Compound & Symmetry & System & Functional & Remark & Result \\
\hline
a-SiO2 (4.1 OH/nm²) & - & band of the antisymmetric deformation of CH3 bonded to C (2 modes per cell) at the reacting site after the step O-H* + Si(nPr)Cl3 → O-Si(nPr)Cl2* + HCl, cell area 1.5 nm² & r2SCAN+rVV10 & such values missed their lab check in r2SCAN+rVV10; one small patch, and a learned potential made the glass; the product may have lower forms & harmonic wavenumber of the band's lowest mode 1488 cm-1; harmonic wavenumber of the band's highest mode 1495 cm-1 \\
InGaZnO4 (indium gallium zinc oxide) & P2/m, no. 10 & (O_i + H_i) complex, Ga and Zn ordered in rows, charge 0, spin 1/2, about C1 symmetry, nucleus: Ga with 4 O at 1.82 to 1.86 Å, 1.82 Å from the atom with the most spin & hybrid DFT (HSE06) & this charge is never the stable one; the isotropic part lacks core polarization & principal ⁶⁹Ga hyperfine value (smallest in size) -67.1 MHz; principal ⁶⁹Ga hyperfine value (middle in size) -75.2 MHz; principal ⁶⁹Ga hyperfine value (largest in size) -75.7 MHz \\